| Compound | System | Theory | Remark | Grafting density giving the lowest per-molecule energy (of 2.61, 3.49 and 5.23) [molecules/nm²] |
|---|---|---|---|---|
| clean rutile TiO2(110) slab | ordered monolayer of the phosphonic acid C7H9O3P (R-PO(OH)2 → RPO3H* + H*, R = benzyl, H* on a surface anion) | r²SCAN+rVV10 on rev-vdW-DF2 geometries | this kind of calculation missed its lab check; sensitive to the slab's thickness; at one density or more, not every molecule is bonded to the surface; at one density or more, protons moved, so the layer isn't quite the equation's product | 2.61 |